DFT results

Formula & Space group & System & Method & Remark & Result & measured \\
\hline
ZrMoSe4 & - & sheet, +2% uniaxial strain in its plane, at right angles to a shortest lattice vector & PBE & doubtful: the result may have an error that comes from the set-up or the analysis & vacuum work function 5.61 eV & - \\
monoclinic scandium aluminum nitride (ScAl$_3$N$_4$) & Cm & +2% (100) biaxial strain & PBE & - & computed electronic band gap 3.19 eV & - \\
rock-salt InN & - & - & GFN1-xTB (tight binding) & - & arithmetic mean of the Voigt and Reuss shear moduli 73.04 GPa; Hill Young's modulus E$_H$ 183.7 GPa; E − E$_{WZ}$ 125.4 meV per atom; Poisson's ratio (Voigt–Reuss–Hill average) 0.257; longitudinal sound velocity v$_l$ (polycrystalline) 5.473 km s⁻¹; polycrystalline shear wave velocity 3.129 km s⁻¹ & - \\
tetragonal magnesium calcium tin sulfide (Mg$_2$CaSn$_2$S$_5$) & I4/mmm & - & PBE & - & volume per atom 22.1 Å³/atom & - \\
Cu3Au-type AuAg$_3$ & - & - & PBEsol & - & E$_{form}$ -0.04 eV/atom & - \\
tetragonal hafnium zirconium oxide (HfZrO$_4$) & P$\bar{4}$m2 & ε_[001] = +1.2%, uniaxial & revPBE & - & strain energy 1.130 meV per atom; uniaxial stress σ (positive in tension) 2.536 GPa & - \\
hexagonal hafnium aluminum nitride (Hf$_4$AlN$_3$) & P6$_3$/mmc & +1% (0001) biaxial strain & PBE & - & electronic DOS in a window of about ±0.4 eV centered on the Fermi energy 0.246 states/eV per atom; strain energy 3.042 meV per atom; average in-plane stress (tensile positive) 3.739 GPa & - \\
tetragonal gallium aluminum phosphide (GaAlP$_2$) & P$\bar{4}$m2 & - & LDA & - & volume per atom 20.1 Å³/atom & - \\
orthorhombic zirconium niobium oxide (Zr$_3$NbO$_8$) & Pmmm & - & r2SCAN & - & E$_{form}$ -3.44 eV/atom & - \\
rhombohedral indium aluminum oxide (InAlO$_3$) & R3c & - & WC & - & m$_e$* 0.28 mₑ & - \\
NiAs-type CrTe & P63/mmc & - & r2SCAN & - & a-axis lattice constant 4.127 Å; cell length c 6.438 Å; ρ 6.281 g/cc; mean nearest-neighbor separation 2.875 Å; d$_{min}$(Te–first shell) 2.875 Å; distance from Te to its farthest first-shell neighbor 2.875 Å & a = 3.989, c = 6.224 Å (hexagonal pyrrhotite structure) \\
A7 Sb & - & - & r2SCAN & - & wavenumber of the lowest-lying optical phonon at the Brillouin zone centre (negative if imaginary) 111.0 cm^-1 & - \\